Computed values

According to LAK on r²SCAN geometries, an O atom (bonded to 3 In and 1 Ga; 2.95 Å from the defect) at an O vacancy (charge 0; the missing O was bonded to 2 In and 1 Zn; nearest metals Zn at 1.6 Å, In at 1.9 Å, In at 1.9 Å, Ga at 3.3 Å and Zn at 3.6 Å) in amorphous InGaZnO4 (cooled at 3 K/ps) (remark: such values missed their lab check; a learned potential made the glass) has a quadrupole coupling C_Q of ¹⁷O of 1.60 MHz.